crystal  case  method  remark  result
thermal ALD of molybdenum by successive exposures of Mo(321) to allyl(cyclopentadienyl)molybdenum dicarbonyl, O2 and H2  doses: 10 Pa for 2 s then 100 Pa for 10 s then 100 Pa for 10 s, with 5 s purges  a mean-field microkinetic model on r2SCAN+rVV10//rev-vdW-DF2 (worse than guessing on published processes)  this model missed its lab check; every site acts as a step edge in the model; the precursor already loosens a ligand as it lands; the model has no sink for the precursor's carbon, so any that stays limits growth; saturation is unsure, as dense layers rebuild the surface; self-limited growth  net GPC (Mo, 400 °C) 2.6 atoms/nm²
thermal ALD of MoSi2 on Mo/Si-terminated tetragonal MoSi2(110) from Mo(CO)6, then SiH3CH3  doses: 10 Pa for 2 s then 100 Pa for 10 s, with 5 s purges  a mean-field microkinetic model on r2SCAN+rVV10//rev-vdW-DF2 (worse than guessing on published processes)  this model missed its lab check; growth from the precursor alone may be false; the model has no sink for the precursor's carbon, so any that stays limits growth; saturation is unsure, as dense layers rebuild the surface; no growth of MoSi2, with solid C favoured; that may be false, as this functional puts deposition too far uphill; the precursor alone deposits more if its residues can form a compound  net GPC (Mo, 400 °C) 0.00 atoms/nm²; net GPC (Si, 400 °C) 0.00 atoms/nm²
thermally activated (plasma-free) ALD of Mo5Si3 on Mo5Si3(110) with Si termination, half-cycles in the order MoF5, SiH4  doses: 10 Pa for 2 s then 100 Pa for 10 s, with 5 s purges  a mean-field microkinetic model on rev-vdW-DF2 (worse than guessing on published processes)  this model missed its lab check; growth from the precursor alone may be false; some by-products' volatility is assumed; saturation is unsure, as dense layers rebuild the surface; no growth of Mo5Si3; that may be false, as this functional puts deposition too far uphill; the outcome rests on a by-product's vapour pressure, which is very unsure  net GPC (Mo, 100 °C) 0.00 atoms/nm²; net GPC (Si, 100 °C) 0.00 atoms/nm²